Q: What does r2SCAN+rVV10//rev-vdW-DF2 give for Br adlayer on the Si-terminated TaSi2(10-12) surface (1.53 nm² cell) (remark: not checked against measurements; the surface itself rearranges)?
A: The average formation energy per adsorbate at a coverage of 7.9 nm⁻², relative to gas-phase Br2 is -1.85 eV and the average formation energy per adsorbate at a coverage of 9.2 nm⁻², relative to gas-phase Br2 is -1.68 eV.

Q: What does RPBE//rev-vdW-DF2 give for an adlayer of CH3O on Si/Ti-terminated C54-TiSi2(131) (axes a < b < c) (1.11 nm² cell) (remark: not checked against measurements; at best metastable in rev-vdW-DF2)?
A: The average formation energy per adsorbate at a coverage of 11.8 nm⁻², relative to gas-phase CH4, H2O and H2 is 1.61 eV.